DFT results

bare m-ZrO₂(1̄11) surface, surface Zr atom (bonded to 6 O, and to O of the adsorbate; 1.3 Å below the adsorbate-free surface's top heavy atom) beside intact adsorbed CF3COOH, coverage 0.75 per nm² by HSE06 ΔSCF on r2SCAN+rVV10 geometries (remark: its lab check passed, but had no case like this; its calibration, in a metal, may not carry over; at best metastable, as a reacted form is lower; a bond of the surface opens; less sure for a transition metal in a compound) => Zr 3d5/2 core-level binding energy (CLBE, from the surface's pre-adsorption vacuum level, aligned to one measured peak) 186.93 eV